DFT results

At the DFT (r2SCAN) level, the (100) facet of YAu3Ga2 (space group C2/m, monoclinic) (15.2 Å thick film) shows a specific surface energy of 1.09 J/m2.
At the mTASK level, S-site Te (next to 2 Hf and 1 Zr) in a sheet of Hf3ZrS8 (1 out of 24) shows an EA of 4.61 eV.
At the B3PW91 level, Al4GaB7P12 (space group Cm, monoclinic) (two solute atoms near each other) (remark: doubtful: it includes the strain energy of another functional's geometry) shows a pair binding energy (negative = bound) of -0.476 eV.
At the PET-OMat-S+D3(BJ) (machine-learned potential) level, a sheet of Sn2PtS6 (space group R-3) (2 layers) shows an energy of cleavage of 0.39 J/m2.
At the r²SCAN+SOC level, La6Al2NO (space group Fm-3m, cubic) shows an average DOS within approximately ±0.4 eV of the Fermi level of 0.527 states/eV per atom.
At the hybrid DFT (HSE06) level, a neutral vacant Mg site (site 2 of 3) in Ba2Mg4GaSn3 (space group P-4m2, tetragonal) (calculated in a cell of 30 atoms) shows an average DOS within approximately ±0.4 eV of the Fermi level of 0.391 states/eV per atom.
At the HSE03 level, the (110) facet of inverse Heusler Mn2CoSb (4.2 Å thick film) shows a work function Φ of 3.92 eV.
According to DFT (r2SCAN), O-site As (4-fold site) in alpha-Zn3V2O8 (1 out of 16) has an energy of substitution of 6.05 eV.
According to DFT (r2SCAN), the (10-11) facet of SrMg2As2 (space group P-3m1, trigonal) (16.9 Å thick film) has a specific surface energy of 0.56 J/m2.
According to r²SCAN+SOC, Ba3Pd3Cu (space group C2/m, monoclinic) (remark: doubtful: it includes the strain energy of another functional's geometry) has an E_form of -0.45 eV atom⁻¹.
At the vdW-DF-C09 level, the (101) facet of Ca3Pd2 (space group P4/mbm, tetragonal) (14.5 Å thick film) (remark: doubtful: it includes the strain energy of another functional's geometry) shows a specific surface energy of 1.15 J/m2.
According to LAK, MgNi6P4 (space group P-6m2) has a theoretical electronic band gap of 0.00 eV.
According to r²SCAN+rVV10, I-site Se in SbSI (space group C2/m, monoclinic) (1 out of 12) has an energy of substitution of 1.58 eV.
At the DFT-PBEsol level, LaIrNi2 (space group R3m) shows a compression modulus of 111 GPa.
According to DFT (r2SCAN), Cs2Li3At5 (space group C2/m, monoclinic) has a harmonic average of the effective mass of holes over crystal directions of 0.812 m₀.
According to hybrid DFT (HSE06), a neutral vacant H site (site 3 of 4) in ZnN2H4Te (space group P21, monoclinic) (calculated in a cell of 32 atoms) has a mean outward relaxation of the nearest neighbours around the defect of 0.033 angstrom and a maximum displacement of a host atom from its unrelaxed position of 0.923 angstrom.
According to DFT (LDA), a neutral K vacancy in K2FeCuC6N6 (space group P-1) (32-atom cell, from the pure elements) (remark: doubtful: it includes the strain energy of another functional's geometry) has a formation energy E_f of 4.54 eV.
According to r²SCAN+D3(BJ), HfPtSe3Te (space group Pm) has an E_form of -0.85 eV atom⁻¹.
At the r²SCAN+SOC level, the (001) surface of Ag2Cu3 (space group I4/mmm) (8.7 Å film) (remark: doubtful: it includes the strain energy of another functional's geometry) shows a specific surface energy of 0.99 J/m2.
According to rVV10, F-site Cl (site 2 of 6) in BaRh2F12 (space group P-1, triclinic) (1 out of 24) has a theoretical width of the largest electronic gap close to EF of 1.677 eV and a theoretical ε(lowest unoccupied) − ε(highest occupied) of 0.000 eV.
At the hybrid DFT (HSE06) level, Ca2TeCl2 (space group P-3m1, trigonal) shows a theoretical electronic band gap of 3.58 eV.
According to DFT-PBEsol, Zn2SSe (space group Pmn21, orthorhombic) has a lattice parameter along the a axis of 3.888 angstrom, a unit-cell parameter b of 7.785 angstrom, a c-axis lattice parameter of 5.488 angstrom, a D_calc of 4.834 g cm⁻³, an avg. NN distance rNN of 2.349 angstrom and a mean separation ⟨d⟩ between zinc and its 4 closest neighbors of 2.382 angstrom.
At the optPBE-vdW level, Mo3VS6Se2 (space group P-6m2) shows an average DOS within approximately ±0.4 eV of the Fermi level of 0.131 states/eV per atom, a DOS spin polarization near EF of -8.57 % and a max. atomic spin moment ms of 0.905 μB.
According to hybrid DFT (HSE06), the (010) surface of Sr3As2 (space group Immm) (11.9 Å film) has a theoretical electronic band gap of 0.79 eV.